With r2SCAN, we obtain for CaHf(AsO₄)₂ (I-4m2) a Ca-projected ⟨ω_ph⟩ of 273 cm-1, a Hf-projected ⟨ω_ph⟩ of 146 cm-1, an As-projected ⟨ω_ph⟩ of 341 cm-1 and an O-projected ⟨ω_ph⟩ of 469 cm-1.